| crystal | case | method | remark | thermochemical threshold energy at 0 K [eV] |
|---|---|---|---|---|
| gas-phase ion-pair formation e⁻ + GeMe3(acac) → GeMe3⁺ + acac⁻ + e⁻ | acac: acetylacetonato | B2GP-PLYP-D3(BJ)//ωB97X-D3(BJ) | not checked against measurements | 6.93 |
| dissociative electron ionisation of an isolated VCl3(SH) molecule into VCl2(SH)⁺, atomic chlorine and 2 outgoing electrons | - | r²SCAN-D4//ωB97X-D3(BJ) | not checked against measurements; the double hybrid and the other functionals disagree | 12.14 |
| electron-impact dissociative attachment of WSF gas forming WF and S⁻ | - | ωB97M-V//ωB97X-D3(BJ) | not checked against measurements | 3.46 |
| reaction C2H5Br(g) + e⁻ → CH2Br⁺(g) + CH3(g) + 2e⁻ | parent molecule: bromoethane | ωB97M-V//ωB97X-D3(BJ) | - | 12.40 |
| the gas-phase dissociative electron attachment e⁻ + HfMe2 → HfMe⁻ + CH3 | - | B2GP-PLYP-D3(BJ)//ωB97X-D3(BJ) | not checked against measurements; the spin-orbit correction may lower a closed shell slightly too much | 2.99 |
| gas-phase dissociative ionization e⁻ + HfI(NMe2)3 → Hf(NMe2)3 + I⁺ + 2 e⁻ | - | r²SCAN-D4//ωB97X-D3(BJ) | not checked against measurements; includes a large, rough spin-orbit shift | 14.62 |
| gas-phase dissociative ionization e⁻ + Ta(NtBu)(NEtMe)2 → Ta(NtBu)(NEtMe) + NEtMe⁺ (rearranged) + 2 e⁻ | - | r²SCAN-D4//ωB97X-D3(BJ) | not checked against measurements | 9.28 |
| the gas-phase ion-pair formation e⁻ + TiCp(OH) → Ti(OH)⁺ + Cp⁻ + e⁻ | - | CCSD(T)//ωB97X-D3(BJ) | not checked against measurements | 9.51 |